- (111) CoNiZnGa5 surface [#31]: DFT (r2SCAN) (remark: on the CoGa2 side of (111), with the saddle 0.81 eV below the gas) r²SCAN barrier height E_b for dissociative chemisorption of gaseous H2 0 eV
- (21-2) Li4MgO3 surface [#13]: DFT (r2SCAN) (remark: on (21−2), nearest to Li and O) r²SCAN barrier height E_b for dissociative chemisorption of gaseous H2 0.19 eV, dissociation barrier of adsorbed H2 (r2SCAN) 0.25 eV, DFT-r2SCAN transition-state energy for bond cleavage in H2 0.19 eV
- (11-1) Cs3InO3 surface [#12]: the study of a molecule's splitting in DFT (r²SCAN, on a path from the gas that only a learned potential relaxed) (remark: on (11−1)) r²SCAN barrier height E_b for dissociative chemisorption of gaseous H2 0 eV
- (010) IrCuGe2 surface [#58]: DFT (r2SCAN) (remark: on (010), nearest to Ir) r²SCAN barrier height E_b for dissociative chemisorption of gaseous H2 0.33 eV, DFT-r2SCAN transition-state energy for bond cleavage in H2 0.33 eV
- (0001) In2Nb6P3S6 surface [#189]: DFT (r2SCAN) (remark: on (0001), next to In and S) r²SCAN barrier height E_b for dissociative chemisorption of gaseous H2 1.91 eV, DFT-r2SCAN transition-state energy for bond cleavage in H2 1.91 eV
- (001) YbPtInGa surface [#62]: DFT (r2SCAN) (remark: on (001), next to Ga and Yb) r²SCAN barrier height E_b for dissociative chemisorption of gaseous H2 0.04 eV, dissociation barrier of adsorbed H2 (r2SCAN) 0.18 eV, DFT-r2SCAN transition-state energy for bond cleavage in H2 0.04 eV
- (111) Sc6Al2N surface [#225]: DFT (r2SCAN) (remark: on (111), with the saddle 0.15 eV below the gas) r²SCAN barrier height E_b for dissociative chemisorption of gaseous H2 0 eV
- NiCu5SnGe [Pm], (100) surface: DFT (r2SCAN) (remark: on the CuGe side of (100), nearest to Ni) r²SCAN barrier height E_b for dissociative chemisorption of gaseous H2 0.22 eV